Calculated properties

## perovskite-phase SmScO₃, Pnma structure fully optimized at 0 GPa, pseudocubic axes chosen so that a ≤ b ≤ c
PBEsol on r2SCAN+rVV10 geometries results
remark: not checked against measurements
mean Sm Born charge Z* parallel to a: 3.59 e
mean Born charge of samarium in the b direction: 4.09 e
mean Z*_cc(Sm): 4.09 e
mean Sc Born charge Z* parallel to a: 3.97 e
mean Born charge of scandium in the b direction: 4.07 e
mean Z*_cc(Sc): 4.07 e